Simulation summary

[r2SCAN+rVV10] SnO2 with an amorphous structure, reaction Sn-O + HCl → Sn-Cl + H-O of one molecule with one Sn-O bond, product, from one representative scissile bond (2.22 Å) with the attacked Sn centre bound to 7 O and the leaving-group O bound to 3 Sn at 113° and 139° to the scissile bond (remark: a learned potential made the glass; other bonds change too; the molecule falls apart with no barrier; the attacked bond doesn't fully break): distance of the departing oxygen atom from the attacked tin atom = 2.33 Å, Sn–Cl distance (attacked atom to the molecule's Cl) = 2.62 Å, distance of the transferred hydrogen atom from the molecule's chlorine atom = 3.52 Å, internuclear distance r from the migrating H to the leaving-group O = 0.98 Å